crystal	space group	theory	maximum local spin moment [μ_B]
Cr$_{2}$PdB	No. 82	GGA-PBE	0.000
NdNiPdAl3	P63/mmc	GGA-PBE	3.195